Ga₂O₃ with an amorphous structure, O atom (bonded to 3 Ga at 1.90 to 1.95 Å), undefected host, quenched structure no. 8
functional: r2SCAN with semicore states
remark: such values missed their lab check; a learned potential made the glass
C_Q(¹⁷O): 6.15 MHz

SiCl₂(ads) on the mixed Mo–Si termination of tetragonal MoSi₂(110)
functional: detailed balance with unit sticking on rev-vdW-DF2
remark: this method missed its lab check on binding energies
log₁₀ of the desorption rate coefficient in s⁻¹ at 200 °C: -8.9
log₁₀ of the desorption rate coefficient in s⁻¹ at 300 °C: -4.4
log₁₀ of the desorption rate coefficient in s⁻¹ at 400 °C: -1.3

near-interfacial V_O in an amorphous La₂O₃/HfO₂ bilayer, both layers amorphous, 2.3 Å into the amorphous La2O3 from interface 1, total charge +1, reaction: H in the O vacancy → the vacancy + H on a nearby anion
functional: DFT-HSE06
remark: one path at one site in one model; may include a change elsewhere in the stack; not checked against measurements
forward barrier height: 2.01 eV
ETS − EFS: 0.26 eV
ΔE_rxn: 1.75 eV

hexagonal BN (space group P6₃/mmc), layered hexagonal form, [10-10] tension, lateral stresses zero
functional: r2SCAN+rVV10
ΔV/V0 at 15% tensile strain: 10.6 %
ΔV/V0 at 17.5% tensile strain: 13.3 %
ΔV/V0 at 20% tensile strain: 15.4 %
ΔV/V0 at 22.5% tensile strain: 17.3 %

amorphous-phase Y₂O₃, reaction Y-O + NH3 → Y-NH2 + H-O of one molecule with one Y-O bond, at a 2.16 Å Y–O bond taken as representative, attacked Y coordinated to 6 O, leaving O to 4 Y at angles of 87°, 100° and 105° to the bond, FS
functional: r2SCAN+rVV10
remark: a learned potential made the glass; other bonds change too; the attacked bond doesn't fully break
Bader charge on Y at the site of attack: 2.20 e
Bader charge of the leaving oxygen: -1.40 e
partial charge (Bader) on the molecule's N: -1.58 e
Bader charge on the transferred H atom: 0.59 e

dangling bond of Ge3≡Ge• type near the Ge(001)/HfO₂ interface, 0.7 Å into the Ge from interface 2, the lower (001) face of Ge against HfO2, total charge 0, reaction: Ge-H + H′2 → Ge-H′ + HH′
functional: DFT-HSE06
remark: one path at one site in one model; an end point may not be fully relaxed; the path dips below its start; not checked against measurements
IS energy vs. isolated neutral passivated site + H₂(g): 0.11 eV

Ni_ad on the S-terminated surface of free-standing monolayer MoSSe (Janus 2H)
functional: rev-vdW-DF2
remark: such values missed their lab check
(+/0) level relative to the valence band maximum: -0.12 eV
(+/0) level's depth below the conduction band minimum: 1.74 eV
(+1/0) transition level referenced to vacuum: -5.99 eV

non-crystalline In-Zn oxide of metal composition In:Zn = 1:2, O atom (neighbours Zn at 1.87 Å (which has 4 O), Zn at 2.05 Å (4 O), In at 2.12 Å (6 O), In at 2.13 Å (6 O); 3.88 Å from the defect) at an O vacancy holding one H (charge +1; as H on metal; the missing O was bonded to 5 Zn; nearest metals Zn at 1.9 Å, Zn at 2.0 Å, Zn at 2.1 Å, Zn at 2.4 Å and Zn at 2.5 Å)
functional: LAK ΔSCF on r2SCAN geometries
remark: not checked against measurements; a learned potential made the glass; without the cell's charged background, about 0.2 eV higher per unit of positive charge
O 1s chemical shift in binding energy, referenced to the average of all O sites in the defect-free film: 0.03 eV

cubic TaC (space group Fm-3m), unsupported (100) film with a thickness of 0.67 nm, made, 3-layer slab at 300 K, current in the [011] direction, from site projections within atomic spheres
functional: DFT-r2SCAN
fraction of the ballistic conductance carried by layer 1 from the top (Ta/C): 31.1 %
fraction of the ballistic conductance carried by layer 2 from the top (Ta/C): 37.7 %

polar orthorhombic (Pca21) Hf0.5Zr0.5O2 with Na on 6.25% of the cation sites and compensating vacancies on 4.69% of the O sites, stress-free, one quasi-random Hf15Zr15Na2O61 cell
functional: HSE06 on r2SCAN+rVV10 geometries
remark: not checked against measurements
theoretical band-gap energy (counting any defect levels): 5.3 eV

single gold adatom supported on monolayer HfS₂ in the 1T phase
functional: r2SCAN+rVV10
remark: this method missed its lab check on metal adatoms; may depend on the cell and k-mesh
atomic adsorption energy with respect to the isolated atom (negative means binding): -1.292 eV

4H-SiC, gallium-for-silicon substitution adjacent to a chlorine-for-carbon substitution, 4H polytype, charge +1, Cs symmetry, atom: the defect's Cl, with 3 Si and 1 Ga as neighbours
functional: DFT-r2SCAN
largest eigenvalue of the on-site force-constant matrix (all other atoms held fixed): 12.4 eV/Å²
self-force constant along the middle principal axis with the rest of the lattice frozen: 11.7 eV/Å²
on-site force constant along the softest direction (all other atoms fixed): 9.11 eV/Å²

YCl₃···SiH₂Cl₂ precursor complex on the gas-phase silylation pathway to Y(SiHCl₂)Cl₂ + HCl, in the singlet electronic state
functional: ωB97X-D3(BJ)
entropy change from the isolated reactants at 298 K and 1 bar: -159.0 J/(mol K)
d(Y–Cl) of the additional bond between the reactants: 2.90 Å
Y-Cl Mayer bond order (extra bond between the reactants): 0.24
Hirshfeld charge of the first reactant fragment: -0.38 e

excess helium atom in a-WN, in one cell, at the highest saddle of the easiest endless path, with nearby atoms W 1.90, W 2.03, N 2.11, N 2.17 Å away, without zero-point energy
functional: RPBE on rescaled r2SCAN geometries
remark: not checked against measurements; for H in metallic glasses such barriers are mostly above the measured ones; a learned potential made the glass
activation energy of permeability per atom relative to He gas: 4.34 eV
diffusion barrier: 3.32 eV

silicon dangling bond back-bonded to one silicon and two germanium atoms near the interface of HfO₂/SiO₂ on Si₀.₇₅Ge₀.₂₅(001) biaxially strained to match silicon, 0.6 Å into the Si0.75Ge0.25 from interface 4, the lower (001) face of Si0.75Ge0.25 against SiO2, total charge -1, reaction: Si-H → bare Si + H in a nearby bond
functional: HISS
remark: one path at one site in one model; the bonds that change differ from those named; the same calculation in HSE06 missed its lab check
energy of the transition state relative to the neutral passivated site alone and an electron at the conduction edge of Si0.75Ge0.25: 2.88 eV
energy of the final state relative to the neutral passivated site alone and an electron at the conduction edge of Si0.75Ge0.25: 2.27 eV

wurtzite GaN (space group P63mc), B on Ga's site next to In on Ga's site, charge +1, spin 1/2, about C1 symmetry, nucleus: N with 4 Ga at 1.95 Å, 2.98 Å from the atom with the most spin
functional: DFT-HSE06
p-orbital spin population in the atom's PAW sphere: 0.032 electrons

a shorted capacitor of tetragonal (P4mm) PbZr0.5Ti0.5O3 (001) between Ir(001) electrodes, 16 cation planes thick, ending in (Zr,Ti)O2 below and PbO above, ordered alloy, fcc Ir strained to fit the film, abrupt single-domain model, polarized toward the top interface
functional: r2SCAN+rVV10
remark: not checked against measurements
fraction of the bulk out-of-plane polarization retained at the center of the film: 102 %

polar o-ZrO₂ co-doped on the cation sublattice with Al (3.12%) and V (3.12%), cell and ions relaxed to zero stress, single Zr₃₀AlVO₆₄ SQS cell, single-domain state, 1 along the long axis, 3 along P measured from the fluorite phase
functional: DFT-r2SCAN
remark: not checked against measurements
elastic modulus C44: 73 GPa
elastic modulus C55: 61 GPa
elastic modulus C66: 97 GPa

N adsorbed on clean Rh(100), coverage 7.0 nm⁻², cell area 1.15 nm²
functional: r2SCAN+rVV10
remark: its electronic state is in doubt; r2SCAN+rVV10's magnetism here may be an artefact
Q_Bader (mean) of added N bound to 4 Rh: -0.86 e
mean length of the N-Rh bonds formed by added N with Rh coordination number 4: 2.008 Å

C–C bond scission (C2* → 2 C*) on the Al–Co-terminated (110) surface of CoAl
functional: rev-vdW-DF2
remark: not checked against measurements; the program warned about an electronic state
reaction energy E_rxn, non-interacting separate adsorbates: -0.50 eV

reaction Ru(EtCp)2* → Ru(EtCp)* + (EtCp)* on Al-terminated RuAl(100) precovered with 6.2 CH3 per nm², A = 1.61 nm²
functional: harmonic transition-state theory on RPBE//rev-vdW-DF2
remark: only an estimate, as no saddle converged; may be too fast, as any rise to the separated fragments isn't counted
log10 of the unblocked reaction probability per gas-surface encounter at 300 °C (no blocking by the layer): -43.9

diffusion of the pair of substitutional Ti and a vacancy on Rh sites in bulk CsCl-type RhAl
functional: DFT-PBEsol
remark: not checked against measurements; not relaxed in its magnetic state
migration barrier Em: 3.80 eV

cubic Sc2O3 (space group Ia-3), Nb on Sc's site, on the 8a site with 6 O neighbours at a mean 2.12 Å, with the pure elements as reservoirs
functional: DFT-HSE06
remark: a hybrid suits this metal reservoir poorly; not checked against measurements
formation energy with the Fermi level at midgap: 1.86 eV
lowest-formation-energy charge state at midgap: 2 e
formation energy at the VBM for charge state +2: -3.85 eV
formation energy at the VBM for charge state +1: -0.28 eV
formation energy at the VBM for charge state 0: 4.18 eV
formation energy at the VBM for charge state -1: 9.21 eV

amorphous Si2N2O with 1.7 NH2, 3.4 OH and 3.4 NH per nm², etch step (*N)(*O)2Si(NH2) + HF(g) + NH3(g) → (*N)(*O)SiF(NH2) + *OH + NH3(g) (HF breaking the Si-O back bond, with NH3 as the proton's relay), at the Si that starts bonded to O at 1.63, O at 1.64, N at 1.71 and N at 1.72 Å, whose 1.63 Å bond breaks, 1.18 nm² cell
functional: r2SCAN+rVV10
remark: not checked against measurements; a better way to the gas may need less; its edge-sharing tetrahedra may be unusually reactive; one patch of a glass that a learned potential made; one site of one small amorphous model; the surface is metastable, as it has a lower form
E_des of the gaseous product: 0.87 eV